DFT (r2SCAN) predicts that orthorhombic NaCa2AlSe4 (Pmn21) has an electronic contribution to the dielectric constant of 4.91, a frequency of the softest optical mode at the Brillouin-zone center of 57 cm^-1, a highest Γ-point phonon frequency including LO–TO splitting of 375 cm^-1 and a mean polar phonon frequency of 126 cm^-1.

DFT (r2SCAN) predicts that cubic ordered In0.875Al0.125As (F-43m) has an electronic contribution to the dielectric constant of 11.97.

r2SCAN+U gives Ba10Mg2Al2OsTa2W3O30 (Immm) an electronic contribution to the dielectric constant of 6.33, a lowest optic-mode frequency ω_opt,min of 60 cm^-1, a highest Γ-point phonon frequency including LO–TO splitting of 819 cm^-1, a largest principal component of the Born dynamical charge on tungsten of 16.78 e and a largest principal refractive index of 2.97.

DFT-PBEsol gives tetragonal Hf7SnO16 (I-4m2) an electronic contribution to the dielectric constant of 5.19, a frequency of the softest optical mode at the Brillouin-zone center of 81 cm^-1, a highest Γ-point phonon frequency including LO–TO splitting of 725 cm^-1 and a mean polar phonon frequency of 114 cm^-1.

DFT (r2SCAN) predicts that rhombohedral SrAl2O(BO3)2 (R32) has an electronic contribution to the dielectric constant of 2.37, a frequency of the softest optical mode at the Brillouin-zone center of 27 cm^-1 and a highest Γ-point phonon frequency including LO–TO splitting of 1407 cm^-1.

r2SCANh predicts that GaAl3O6 (R-3) has an electronic contribution to the dielectric constant of 3.19, a frequency of the softest optical mode at the Brillouin-zone center of 180 cm^-1 and a highest Γ-point phonon frequency including LO–TO splitting of 870 cm^-1.

DFT (r2SCAN) gives K2Cd6Te7 (P42nm) an electronic contribution to the dielectric constant of 6.39.

DFT (r2SCAN) gives orthorhombic NdAsSe (Amm2) an electronic contribution to the dielectric constant of 13.54.

DFT (r2SCAN) gives rhombohedral MoTeO6 (R-3) an electronic contribution to the dielectric constant of 6.31, a frequency of the softest optical mode at the Brillouin-zone center of 168 cm^-1, a highest Γ-point phonon frequency including LO–TO splitting of 935 cm^-1 and a mean polar phonon frequency of 180 cm^-1.

r2SCANh predicts that orthorhombic In2AlN3 (Cmc21) has an electronic contribution to the dielectric constant of 5.69, a frequency of the softest optical mode at the Brillouin-zone center of 108 cm^-1 and a highest Γ-point phonon frequency including LO–TO splitting of 767 cm^-1.

HSE06+D3 gives monoclinic Sb2OSeS (C2/m) an electronic contribution to the dielectric constant of 9.89, a frequency of the softest optical mode at the Brillouin-zone center of 28 cm^-1, a highest Γ-point phonon frequency including LO–TO splitting of 640 cm^-1 and an in-plane optical anisotropy Δn of 0.483.

hybrid DFT (HSE06) gives N-niobia an electronic contribution to the dielectric constant of 4.47, a frequency of the softest optical mode at the Brillouin-zone center of -134 cm^-1 and a highest Γ-point phonon frequency including LO–TO splitting of 1045 cm^-1.

DFT (r2SCAN) gives monoclinic Ba3SrSc2Ta2O12 (P21/m) an electronic contribution to the dielectric constant of 4.49, a frequency of the softest optical mode at the Brillouin-zone center of -30 cm^-1, a highest Γ-point phonon frequency including LO–TO splitting of 835 cm^-1 and a smallest principal static dielectric constant of 40.8.

r2SCAN+U predicts that monoclinic Ca2AlVO6 (P21/c) has an electronic contribution to the dielectric constant of 5.57, a lowest optic-mode frequency ω_opt,min of 121 cm^-1, a highest Γ-point phonon frequency including LO–TO splitting of 828 cm^-1, a largest principal refractive index of 2.37 and a largest principal component of the Born dynamical charge on vanadium of 7.02 e.

PBEsol+U predicts that rhombohedral KBa7Fe2Ti3Nb3O24 (R3m) has an electronic contribution to the dielectric constant of 6.27, a frequency of the softest optical mode at the Brillouin-zone center of 91 cm^-1, a highest Γ-point phonon frequency including LO–TO splitting of 791 cm^-1 and a mean polar phonon frequency of 114 cm^-1.

PBEsol+U, on the structure from r2SCAN+U gives Mn2Ti3GeO12 (Cmmm) an electronic contribution to the dielectric constant of 8.22.

hybrid DFT (HSE06) gives trigonal CaTa3ON5 (P31) an electronic contribution to the dielectric constant of 7.92, a frequency of the softest optical mode at the Brillouin-zone center of 61 cm^-1 and a highest Γ-point phonon frequency including LO–TO splitting of 927 cm^-1.

r2SCANh predicts that orthorhombic NaLiMg(O2)2 (Imma) has an electronic contribution to the dielectric constant of 2.47, a frequency of the softest optical mode at the Brillouin-zone center of -211 cm^-1 and a highest Γ-point phonon frequency including LO–TO splitting of 896 cm^-1.

DFT (r2SCAN) gives cubic CuCo4InSe8 (F-43m) an electronic contribution to the dielectric constant of 16.92, a lowest optic-mode frequency ω_opt,min of 93 cm^-1, a highest Γ-point phonon frequency including LO–TO splitting of 294 cm^-1, a largest principal refractive index of 4.11 and a mean Born effective charge Z* of indium of 2.33 e.

r2SCANh predicts that rhombohedral LuGa(BO3)2 (R-3) has an electronic contribution to the dielectric constant of 3.26, a frequency of the softest optical mode at the Brillouin-zone center of 136 cm^-1 and a highest Γ-point phonon frequency including LO–TO splitting of 1416 cm^-1.

DFT (r2SCAN) predicts that Li4Ti3S8 (R-3m) has an electronic contribution to the dielectric constant of 15.39, a frequency of the softest optical mode at the Brillouin-zone center of -129 cm^-1 and a highest Γ-point phonon frequency including LO–TO splitting of 410 cm^-1.

PBE0 gives SrBrF5 (P-1) an electronic contribution to the dielectric constant of 2.14, a frequency of the softest optical mode at the Brillouin-zone center of 47 cm^-1 and a highest Γ-point phonon frequency including LO–TO splitting of 598 cm^-1.

r2SCANh gives orthorhombic Ga4Al2P4S3 (Imm2) an electronic contribution to the dielectric constant of 6.62, a frequency of the softest optical mode at the Brillouin-zone center of 60 cm^-1 and a highest Γ-point phonon frequency including LO–TO splitting of 559 cm^-1.

r2SCANh gives orthorhombic BTON (Pmc21) an electronic contribution to the dielectric constant of 5.49, a frequency of the softest optical mode at the Brillouin-zone center of 94 cm^-1 and a highest Γ-point phonon frequency including LO–TO splitting of 1005 cm^-1.